DFT results

compound, symmetry, system, method, remark, result
C1 N4 Ti5 (110), I4/mmm, 8.4 Å thick, LDA, doubtful: it includes the strain energy of another functional's geometry, specific surface energy 1.88 J m-2
Sc5 Si1 Te5, P1̄, "V_Sc⁰ (site 2 of 3), 33 atoms/cell", r²SCAN, -, average outward relaxation of the first-neighbor shell around the defect 0.006 Å; maximum host-atom displacement 0.093 Å
IrCuS3, C2/m, -, PBEsol+DMFT, -, largest paramagnetic-state d-shell local moment at long times 0.000 μ_B; largest instantaneous d-shell magnetic moment 0.286 μ_B; m*/m_band 1.000
YAgSeTe, Cmm2, "neutral Y interstitial, 32-atom cell, from the pure elements", optB88-vdW, doubtful: it includes the strain energy of another functional's geometry, defect formation energy -0.17 eV
Cs1 P2 S7 V1, C2, "S_P⁰, 33 atoms/cell", GGA-PBEsol, -, calculated energy of the lowest unoccupied state relative to the highest occupied state 0.000 eV
Sc4CuAg3O8, R-3m, -, HSE06, -, cell volume per atom 13.7 Å^3/atom
Ca1 Cu2 Si1 (112̄0), R3̄m, 4.1 Å thick, MS0, doubtful: it includes the strain energy of another functional's geometry, specific surface energy 1.12 J m-2
MgPb2S2Se, P-3m1, -, r²SCAN+rVV10, -, conduction-band effective mass 0.28 m₀